Calculated properties

r²SCAN run on hexagonal VTi2C(11-20) surface (P63/mmc, hexagonal), 7.3 Å thick finished: specific surface energy = 2.19 J/m²
r²SCAN run on MgHg2SSe2 (Cmc21) finished: orientationally averaged effective hole mass (harmonic average) = 0.266 mₑ
HSE run on alpha-TeO2 (P41212, tetragonal), point defect Ir_Te, on 1 of 8 sublattice sites (remark: doubtful) finished: calculated ε(lowest unoccupied) − ε(highest occupied) = 1.236 eV
GGA-PBEsol run on monoclinic Ti5ZrC6(010) surface (C2/m, monoclinic), 4.6 Å thick finished: density of states within about 0.2 eV of the Fermi energy = 0.541 states/eV per atom
GGA-PBEsol run on monoclinic SnGe5 (P21, monoclinic), point defect Vac_Ge^{×} (site 4 of 5), 24-atom supercell, Sn-rich conditions finished: formation energy = 1.87 eV
HSE run on SnS2 (I41/amd), Ru substituting for Sn, 1 in 8 (remark: doubtful: the cell isn't fully relaxed) finished: substitution energy E_sub = 0.53 eV
vdW-DF2 run on ZrCuGe (Pnma), Ti substituting for Zr, 1 in 8 finished: density of states within about 0.4 eV of the Fermi energy = 0.470 states/eV per atom
WC run on Ru₂Al₃ (I4/mmm), substitutional Bi impurity at the Al site (next to 6 Al and 8 Ru), site fraction 1/15 (remark: doubtful: it includes the strain energy of another functional's geometry) finished: substitution energy E_sub = 2.72 eV